DFT results

| Crystal | Space group | Case | Theory | Remark | Result |
|---|---|---|---|---|---|
| Sn2SeSO10 | C2 | at 4.5 GPa | HSE06 hybrid DFT | - | cell length a 6.838 angstrom; lattice constant b 8.324 angstrom; c-axis lattice parameter 7.024 angstrom; density ρ 4.634 g/cm³; mean nearest-neighbor separation 1.649 angstrom; minimum first-shell coordination distance d_min of O 1.460 angstrom |
| WRu4 | I4/m | - | r2SCAN meta-GGA | - | compression modulus 328 GPa |
| A15 Cr3Pt | - | - | MS0 | - | calculated energy gap 0.00 eV |
| V2Ti4C3N3 | P3m1 | - | r2SCAN meta-GGA | - | density ρ 5.272 g/cm³; mean nearest-neighbor separation 2.130 angstrom; cell length a 2.895 angstrom; c-axis lattice parameter 16.12 angstrom; average distance from the Ti site to its 6 nearest neighbors 2.161 angstrom |
| ordered Sn1.5Si2Ge2.5C | R3m | - | r2SCAN meta-GGA | - | D(E) averaged from about 0.4 eV below to about 0.4 eV above EF 0.146 states/eV per atom |
| SnO | Cmce | - | r²SCAN+rVV10 | - | hole effective mass (harmonic mean over directions) 0.827 m₀ |
| BaHgBi | P63/mmc | - | WC | - | D(E) averaged from about 0.2 eV below to about 0.2 eV above EF 0.485 states/eV per atom |
| YMn2Sn2 | I4/mmm | - | DFT (PBEsol) | not the ground state | magnetic moment 0.92 Bohr magnetons per atom |
| In3As2Sb | Immm | (001) in-plane biaxial strain of +3%, no out-of-plane cell relaxation | HISS | - | D(E) averaged from about 0.2 eV below to about 0.2 eV above EF 0.481 states/eV per atom; strain energy Es 19.04 meV per atom; mean biaxial stress (tension positive) 3.818 GPa |
| GeSi2O6 | C222 | -0.8% biaxial strain in the (001) plane | r2SCAN meta-GGA | - | cell length a 5.078 angstrom; lattice constant b 8.953 angstrom; c-axis lattice parameter 5.713 angstrom; density ρ 2.874 g/cm³; mean nearest-neighbor separation 1.621 angstrom; minimum first-shell coordination distance d_min of Si 1.604 angstrom |
| CO | Pnma | at 0.5 GPa | mBJ | - | median optical transition energy E_med 11.62 eV |
| 21R-SiC | R3m | +2.25% shear strain between [1-100] and [11-20] | Tersoff (force field) | - | strain energy Es 2.959 meV per atom; shear stress 4.066 GPa |
| D019 Ti3In | P63/mmc | - | r2SCAN meta-GGA | - | D(E) averaged from about 0.2 eV below to about 0.2 eV above EF 0.866 states/eV per atom |
| Hf2Pd3Au4 | C2/m | - | r²SCAN+SOC | doubtful: it includes the strain energy of another functional's geometry | formation enthalpy -0.65 eV/atom |
| Ba2MnZnO2SeS | P3m1 | spin-paired calculation | DFT (PBEsol) | - | E − EFM (FM-initialized reference) 1416 meV per Mn atom |
| CsKUBr6 | F-43m | - | DFT (PBEsol) | doubtful | calculated energy gap 0.00 eV |